Calculated properties

Calculations on aluminogermanate sodalite Li4Al3Ge3O12I (for T = 600 K) with r²SCAN yield a 50% quantile of the κL-weighted phonon frequency distribution of 36 1/cm and a 90% quantile of the κL-weighted phonon frequency distribution of 122 1/cm.
With HSE06, we obtain for Sr2La2Cr3MoO12 (C2/m) a high-frequency relative permittivity of 5.06, a n of 2.25, a birefringence of 0.057, a below-gap reflectance of 0.148 and an optical polarizability of 32.7 Å³ per formula unit.
With r²SCAN+rVV10, we obtain for BaCuInSe3 (Cmcm, no. 63) (remark: may be too low, without LO-TO splitting) a phonon cutoff frequency of 193 1/cm.
With r²SCAN, we obtain for VIr3 (Pm-3m, no. 221) a resistivity ρ at 300 K of 11 uOhm cm.